Simulation summary

SiH$_3$ adsorbed on the Ru (10$\bar{1}$5) facet by r²SCAN+rVV10//rev-vdW-DF2 (remark: the same calculation in rev-vdW-DF2 missed its lab check; some starts fell apart, so it may be short-lived) => formation energy relative to SiH$_4$(g) and H$_2$(g) -2.77 eV
HF$_2$⁻-induced Si–Si bond breaking in water at a SiHF-Si edge position of the H-passivated Si10 cage mimicking Si(100), microsolvated by 3 extra waters, 1 mol/L etchant, associative route by PBE0-D3(BJ)/SMD//B3LYP-D4 (remark: this method missed its lab check; the change with temperature is unreliable; B3LYP-D4 and ωB97M-V disagree, so the saddle may be misplaced) => log10 of the pseudo-first-order Eyring rate constant per bond in s⁻¹ at 80 °C and 1 mol/L etchant -0.3
SiHCl$_2$* dissociation to SiHCl* + Cl* at the (211) surface of rhodium by rev-vdW-DF2 => length of the breaking Cl-Si bond in the transition state 2.39 angstrom, ν‡ (magnitude of the imaginary frequency, fixed slab) 45 cm-1, net Bader charge of the adsorbate at the transition state 0.15 e, zero-point energy correction to the forward activation energy -0.01 eV
otherwise clean Si(001)-2×1, band of the Si-H stretch of SiH bonded to Ge and two Si (one mode per cell) at the reacting site before the step H* + Cl* → HCl(g) (at the two atoms of one dimer (Si-H and Ge-Cl)), 2.4 nm² cell by r²SCAN+rVV10 => harmonic frequency 2182 cm-1, anharmonic wavenumber estimated from a Morse potential 2102 cm-1, harmonic band position after H → D exchange 1570 cm-1
gas-phase dissociative electron attachment e⁻ + BH(OEt) → B(OEt)⁻ (as loosely held pieces) + H by ωB97M-V//ωB97X-D3(BJ) (remark: not checked against measurements) => thermochemical threshold at 0 K 1.45 eV
HfO2 (space group Pca21), interstitial O, charge +1, spin 1/2, about C1 symmetry, nucleus: O with 3 Hf at 2.04 to 2.17 Å, 2.43 Å from the atom with the most spin by HSE06 hybrid DFT (remark: this charge is never the stable one; the electron may be partly the host's own) => ¹⁷O principal hyperfine coupling constant (smallest in magnitude) 2.38 MHz, ¹⁷O principal hyperfine coupling constant (middle by magnitude) 2.73 MHz, ¹⁷O HFC principal value A$_{ii}$ (greatest in magnitude) -21.9 MHz, core spin-polarisation contribution to A$_{iso}$(¹⁷O) 6.62 MHz
elementary step RhCl(CO)* → Rh(CO)* + Cl* on the Si-terminated (011) surface of MnP-type RhSi (axes b < a < c) by optB88-vdW//rev-vdW-DF2 (remark: this method puts whole depositions too far uphill) => ΔE$_r$ (each adsorbed species calculated separately) -0.22 eV
amorphous Ga-Zn oxide (Ga:Zn = 2:1), Ga atom (bonded to 5 O; 3.55 Å from the defect) at an O vacancy (charge 0; the missing O was bonded to 1 Ga and 2 Zn; nearest metals Zn at 1.3 Å, Ga at 1.8 Å, Zn at 2.8 Å, Ga at 3.0 Å and Zn at 3.1 Å) by HSE06 on r²SCAN geometries (remark: such values missed their lab check; a learned potential made the glass; includes a lasting rearrangement of the glass; the sign means little, as η is near 1) => ⁷¹Ga QCC (C_Q) -16.1 MHz